DFT results

r²SCAN on HSE06 geometries predicts that interstitial Cu (Cu_i) in zinc-blende Si0.5Ge0.5 (an ordered alloy, charge 0, spin 1/2, about Td symmetry, nucleus: Si with 4 Ge at 2.40 Å, 9.9 Å from the atom with the most spin, mean of 12 alike) (remark: probably depends on the cell's size) has a Voronoi spin population of the atom of 0.007 electrons. r²SCAN ΔSCF on r²SCAN+rVV10 geometries gives a surface Cl atom (bonded to Al; level with the surface's top heavy atom; one of 7 alike) of chlorinated α-Al2O3(0001), with 5.1 terminal Cl and 5.1 bridging OH per nm² (remark: its lab check passed, but had no case like this) a Cl 2p3/2 BE (vs. E_vac, one-point calibration to experiment) of 205.65 eV. HSE06 on r²SCAN geometries predicts that an In atom (bonded to 5 O; 3.81 Å from the defect) at interstitial H (charge -1; as H on metal; nearest metals In at 1.9 Å, In at 1.9 Å, In at 2.5 Å, In at 2.8 Å and Zn at 3.3 Å) in amorphous In-Ga-Zn-O (In:Ga:Zn = 5:1:3) (remark: such values missed their lab check, which had only other elements; a learned potential made the glass; usually not the lowest form at this charge) has a nuclear quadrupole interaction constant C_Q(¹¹⁵In) of 153 MHz. a collision-limit estimate on ωB97M-V//PBE0-D3(BJ) predicts that the gas-phase reaction Ga(allyl)Cl2 → GaCl2 + allyl (remark: not checked against measurements) has a common logarithm of an upper bound on the high-pressure-limit rate constant in s⁻¹ at 200 °C of -8.4, a common logarithm of an upper bound on the high-pressure-limit rate constant in s⁻¹ at 300 °C of -3.7 and a common logarithm of an upper bound on the high-pressure-limit rate constant in s⁻¹ at 400 °C of -0.4. r2SCAN meta-GGA gives an H atom (neighbours Zn at 1.72 Å (which has 4 O), In at 2.38 Å (5 O); nearest O at 2.33 and 2.63 Å) with the most spin in its sphere at interstitial H (charge 0; as H on metal; nearest metals Zn at 1.7 Å, In at 2.4 Å, Zn at 3.0 Å, In at 3.2 Å and Zn at 3.2 Å) in amorphous In-Ga-Zn-O (In:Ga:Zn = 4:2:3) (remark: a learned potential made the glass; the structure isn't a minimum in HSE06; this form is never the stable one in HSE06) an atomic s spin population ρs in the PAW sphere of 0.221 electrons. r²SCAN+rVV10 predicts that the initially bare monoclinic ZrO2 (-111) surface at a HF coverage of 0.8 nm⁻² (1.33 nm² cell) has an E_HOMO of the slab (vs. vacuum level) of -6.76 eV and a CBM of the slab vs. vacuum of -2.65 eV. RPBE gives an isolated Rh adatom at an Mg-alloyed A-type step edge on Rh(111) (Mg in alternate edge sites) (remark: the same calculation in r2SCAN+rVV10 missed its lab check on metal adatoms; the adatom is metastable, as it's lower once it enters or rearranges the surface; the added element's arrangement is assumed) an adatom adsorption energy at the lower step edge, referenced to the isolated atom (negative if bound) of -4.682 eV. r²SCAN+rVV10 predicts that wurtzite GaN:Sc with 41.7% cation substitution and Sc columns running along the c axis (stress-free, Ga28Sc20N48 cell) has a cell volume divided by the number of cation sites of 24.88 Å^3, a ratio of the c to the a lattice parameter of 1.548 and a mean wurtzite internal parameter u of 0.3910. r2SCAN meta-GGA gives P substituting for Cu at the Σ5 (310)[001] symmetric tilt grain boundary in θ-CuAl2 (one solute atom per 0.91 nm²) (remark: not checked against measurements) a Rice-Wang change in work of separation per solute atom, solute left in its as-cleaved position (negative if embrittling) of -0.76 eV, a ΔW_sep (solute at its as-cleaved surface site) of -0.13 J m⁻² and a surface segregation energy from a substitutional site in bulk CuAl2, solute left at its as-cleaved site (negative if bound) of -1.22 eV. r²SCAN-D4//ωB97X-D3(BJ) gives the prereaction complex for HfCl4(g) + Si(OH)(OSiH3)3(g) → Hf(OH)Cl3(g) + SiCl(OSiH3)3(g) (singlet; second reactant: a molecular model of a lone silanol; surface modeled: silica) (remark: not checked against measurements) an enthalpy relative to the separated reactants at 298 K of -74.1 kJ mol⁻¹. LAK on r²SCAN geometries predicts that β-phase Ga2O3 (C2/m) at a doping level of 3.2×10²¹ cm⁻³ (Ti substituting for 8.33% of the Ga atoms) (periodic array of neutral dopants, site beside 6 O, at the undoped r2SCAN lattice, no spin-orbit coupling) (remark: not checked against measurements) has a v_doped/v_undoped (conduction band velocity, supercell folding corrected, at the filling level for one electron per dopant) of 0.87, a spectral weight retained by the unfolded CB at the energy that one electron per dopant would fill it to of 76 %, a proportion of conduction-band wavefunction weight on Ti sites at EF assuming one electron per dopant of 14 % and a projected weight of the undoped conduction band on the atom to be replaced, at the level one electron per dopant would reach of 4.0 %. r²SCAN+rVV10//rev-vdW-DF2 predicts that the dissociation of TiBr4* into TiBr3* and Br* on the Si-terminated TiSi(210) surface (lattice parameters b < c < a) (remark: this method puts whole depositions too far uphill) has a reaction energy with each species adsorbed separately of -0.33 eV. r2SCAN meta-GGA predicts that a Zn atom (with a share of the trapped electrons; neighbours O at 1.98, 1.98 and 1.99 Å; nearest metal In at 2.61 Å; 4.49 Å from the defect) at an O vacancy holding one H (charge -1; as H on metal; the missing O was bonded to 1 In, 1 Ga and 1 Zn; nearest metals Ga at 1.6 Å, In at 2.2 Å, Zn at 2.9 Å, In at 3.3 Å and In at 3.5 Å) in amorphous In-Ga-Zn oxide (In:Ga:Zn = 5:1:6) (remark: a learned potential made the glass; it may ionize in a larger cell; metals trap two of the electrons, and in HSE06 such forms are almost never as stable as charge +1) has a defect-induced increase in the s-electron population of the atom's sphere of 0.06. PBEsol ΔSCF on r²SCAN+rVV10 geometries gives a C atom (in C2H6Si; bonded to 3 H and Si) of the adsorbed product of the step SiMe3* → SiMe2* + Me* (earlier: SiMe3(NMe2) dissociates at its bond to NMe2) on bare Ru(0001) surface (coverage 0.99 per nm²) (remark: its lab check passed, but had no case like this; the product may have lower forms) a BE(C 1s) relative to the Fermi edge with single-line experimental calibration of 283.95 eV. GGA-PBEsol predicts that the band of the antisymmetric deformation of CH3 bonded to Si (6 modes per cell) at the reacting site after the step Si-H* + SiMe3Cl → Si-SiMe3* + HCl on Si(100)-(2×1), with one H on each dimer atom (1.2 nm² cell) (remark: not checked against measurements; the product may have lower forms) has a per-cell infrared absorption intensity for light polarized normal to the surface of 5.4 km/mol. r²SCAN+rVV10 gives the reaction Ru(tmm)(CO)3 → Ru(tmm)(CO)2* + CO (Ru(tmm)(CO)3 = tricarbonyl(trimethylenemethane)ruthenium) at a full inhibitor layer of butylphosphonic acid (bound by BuPO3H2 + OH* → PC4H10O3* + H2O; 0.7 per nm²) on amorphous SiO2 with a methylated surface, used as a model of SiOCH, having 2.8 Si-CH3 and 1.4 OH per square nanometer (1.45 nm² cell) (remark: not checked against measurements; one patch of a glass that a learned potential made; the slab may have a lower form) a transition-state energy referenced to the reactants at infinite separation of 1.30 eV, a barrier height measured from the adsorbed state of 1.90 eV, a ΔE‡ shift of the TS level by the inhibitor (inhibited − uninhibited, best site on each) of 0.10 eV, a reaction energy with the products still adsorbed, referenced to the separated reactants of 1.22 eV and a reaction energy from the separated reactants to the separated products of 1.39 eV.